First-principles data

reaction Ru(PF3)3* → Ru(PF3)2* + PF3* on Ru/Si-terminated CsCl-type RuSi(110)
functional: rev-vdW-DF2
remark: this method puts whole depositions too far uphill
reaction energy with each species adsorbed separately: 0.07 eV

amorphous HfO2 with 6.7 OH per 100 Å² of surface, reaction O-H* + Hf(NMe2)4 → O-Hf(NMe2)3* + HNMe2 (Hf(NMe2)4 = tetrakis(dimethylamido)hafnium) at a full inhibitor layer of hexamethyldisilazane (bound by SiMe3(NHSiMe3) + H* → SiC3H9* + SiC3H11N; 2.5 per nm²), less one molecule per cell,, slab cell with a surface area of 1.19 nm²
functional: optB88-vdW//r2SCAN+rVV10
remark: not checked against measurements; one patch of a glass that a learned potential made; the separated products may be too high
reaction energy from the separated reactants to the separated products: -1.53 eV